[HSE06] BS (P-3m1, #164) (remark: doubtful: it includes the strain energy of another functional's geometry): energy of formation = -0.46 eV per atom